Calculated properties

Cl on O's site in amorphous InGaZnO4 (cooled at 270 K/ps), at an O site originally bonded to Ga at 1.83 Å, Zn at 2.02 Å, In at 2.14 Å, In at 2.21 Å, Fermi level at the conduction band minimum, against ½Cl2 and ½O2 by HSE06 hybrid DFT (remark: a learned potential made the glass; not checked against measurements; one site in one model) -> E^f (q = +1) 2.99 eV